compound; space group; theory; result
C24H22N4O8S2; P-1; r2SCAN + spin-orbit coupling; "hole-band spin splitting 0.00 meV; valence-band spin-splitting coefficient α 0.00 eV Å; CB spin splitting 0.00 meV; linear spin-splitting coefficient of the conduction band 0.00 eV Å"
Li4PtHfO6; C2, no. 5; r2SCAN + spin-orbit coupling; "hole-band spin splitting 46 meV; CB spin splitting 18 meV"
KAg3Cd(CN)6; P312, no. 149; r2SCAN + spin-orbit coupling; "hole-band spin splitting 0.00 meV; CB spin splitting 0.00 meV"
PbGeI4; C2/m, no. 12; r2SCAN + spin-orbit coupling; "hole-band spin splitting 0.00 meV; valence-band spin-splitting coefficient α 0.00 eV Å; CB spin splitting 0.00 meV; linear spin-splitting coefficient of the conduction band 0.00 eV Å"
Bi3ScCr2O12; C2/c, no. 15; r2SCAN + spin-orbit coupling; "hole-band spin splitting 0.00 meV; valence-band spin-splitting coefficient α 0.00 eV Å; CB spin splitting 0.00 meV; linear spin-splitting coefficient of the conduction band 0.00 eV Å"
CaGeTe2; R-3m; r2SCAN + spin-orbit coupling; "hole-band spin splitting 0.00 meV; valence-band spin-splitting coefficient α 0.00 eV Å; conduction-band spin-orbit splitting ΔSO 0.20 eV; CB spin splitting 0.00 meV; linear spin-splitting coefficient of the conduction band 0.00 eV Å"
PdSeO3; C2/m, no. 12; r2SCAN + spin-orbit coupling; "hole-band spin splitting 0.00 meV; valence-band spin-splitting coefficient α 0.00 eV Å; CB spin splitting 0.00 meV; linear spin-splitting coefficient of the conduction band 0.00 eV Å"
Mg2PdO4; Imma, no. 74; r2SCAN + spin-orbit coupling; "hole-band spin splitting 0.00 meV; valence-band spin-splitting coefficient α 0.00 eV Å; CB spin splitting 0.00 meV; linear spin-splitting coefficient of the conduction band 0.00 eV Å"
In5As3Se3; Pmm2, no. 25; r2SCAN + spin-orbit coupling; "hole-band spin splitting 6 meV; valence-band spin-splitting coefficient α 0.27 eV Å; CB spin splitting 0.00 meV"
Rb2NaGaBi2; Ibam, no. 72; r2SCAN + spin-orbit coupling; "hole-band spin splitting 0.00 meV; valence-band spin-splitting coefficient α 0.00 eV Å; CB spin splitting 0.00 meV; linear spin-splitting coefficient of the conduction band 0.00 eV Å"
Pb2PtO6; Pnnm, no. 58; r2SCAN + spin-orbit coupling; "hole-band spin splitting 0.00 meV; valence-band spin-splitting coefficient α 0.00 eV Å; CB spin splitting 0.00 meV; linear spin-splitting coefficient of the conduction band 0.00 eV Å"
BaBiZnF7; P2_1/c, no. 14; r2SCAN + spin-orbit coupling; "hole-band spin splitting 0.00 meV; valence-band spin-splitting coefficient α 0.00 eV Å; CB spin splitting 0.00 meV; linear spin-splitting coefficient of the conduction band 0.00 eV Å"
LiTl2VO4; Cmc2_1, no. 36; r2SCAN + spin-orbit coupling; "hole-band spin splitting 3 meV; CB spin splitting 37 meV"
RbKIn2Te4; I422, no. 97; r2SCAN + spin-orbit coupling; "hole-band spin splitting 0.00 meV; CB spin splitting 0.00 meV"
LiAg5Br6; P3m1, no. 156; r2SCAN + spin-orbit coupling; "hole-band spin splitting 0.00 meV; CB spin splitting 0.00 meV"
NaLaOsO6; P312, no. 149; r2SCAN + spin-orbit coupling; "hole-band spin splitting 14 meV; CB spin splitting 0.00 meV; linear spin-splitting coefficient of the conduction band 0.08 eV Å"